DFT results

At the optB88-vdW//rev-vdW-DF2 level, HF/Rh(211) (remark: the same calculation in rev-vdW-DF2 missed its lab check) shows an adsorption energy ΔE_ads (exothermic negative) of -0.35 eV. According to PBE0-D3(BJ)//ωB97X-D3(BJ), the gas-phase dissociative ionization e⁻ + Pt(PMe3) → Pt⁺ + PMe3 + 2 e⁻ (remark: not checked against measurements; includes a large, rough spin-orbit shift) has an E_th (thermochemical, 0 K) of 12.19 eV. According to HSE06, a Cu_Ti center in anatase TiO2 [I4_1/amd] (charge 0, spin 3/2, about C2v symmetry, nucleus: Ti with 6 O at 1.88 to 1.98 Å, 3.75 Å from the atom with the most spin, mean of 2 alike) (remark: hardly checked against measurements for such a metal; a lower, rearranged state exists) has a smallest-magnitude principal value of the ⁴⁷Ti hyperfine tensor of -0.91 MHz, a ⁴⁷Ti principal hyperfine coupling constant (intermediate in magnitude) of -1.13 MHz, a ⁴⁷Ti principal hyperfine coupling constant (largest in magnitude) of -2.07 MHz and a core-polarization contribution to the ⁴⁷Ti isotropic hyperfine coupling of 0.27 MHz. At the HSE06-D3(BJ)//r2SCAN+rVV10 with a CCSD(T) cluster correction level, the reaction Ge2H6(g) → GeH3* + GeH3* (dissociative adsorption; GeH3 goes to the Si atom and GeH3 to the Ge atom) at two bonded surface atoms (bare Si and bare Ge) on otherwise H-covered Si(110) (1.25 nm² cell) (remark: r2SCAN+rVV10 missed its lab check on barriers; other bonds change too; the product isn't quite the equation's) shows an E_a,rev of 1.17 eV. According to ωB97M-V//ωB97X-D3(BJ), the gas-phase dissociation IrCl3⁻ → IrCl2⁻ + Cl (remark: not checked against measurements; a ground state's spin is unsure) has a fragmentation energy at 0 K of 2.85 eV. According to HSE06-D3(BJ)//r2SCAN+rVV10 with a ωB97M-V cluster correction, the etch step (*Si)SiBr3 + HBr(g) → *SiH + SiBr4(g) (HBr breaking the last Si-Si back bond; once the site has reacted with 2 HBr) on (2×1) Si(100) with one hydrogen atom chemisorbed on each atom of the surface dimers (1.18 nm² cell) (remark: not checked against measurements; may include the relief of strain in an etched pit) has a reaction energy from separated reactants to separated products of -0.70 eV, an energy of the adsorbed products relative to the separated reactants of -1.30 eV and a desorption energy E_des of the volatile product of 0.60 eV. According to scalar-relativistic PBE0, the germanium–ruthenium neutral-atom pair in isolation (lowest electronic state found, spin-unrestricted) (remark: unlike r2SCAN's) has a N↑ − N↓ at 0.3 Å separation of 2, a N↑ − N↓ at 0.5 Å separation of 0.00 and a N↑ − N↓ at 1.5 Å separation of 0.00. At the ωB97M-V//ωB97X-D3(BJ) level, the gas-phase dissociation MoO2Br2⁺ → MoO2Br⁺ + Br (remark: not checked against measurements) shows a fragmentation energy at 0 K of 1.73 eV.